We ran RPBE on CsGeI2Br (space group C2) (remark: doubtful: it includes the strain energy of another functional's geometry) and found that its energy per atom referenced to the Pmmm atomic arrangement is 5.425 meV atom⁻¹.

When TiAl (space group Pmm2) is calculated with DFT (LDA) (remark: doubtful: it includes the strain energy of another functional's geometry), the energy per atom referenced to the Pmmm atomic arrangement is -41.42 meV atom⁻¹.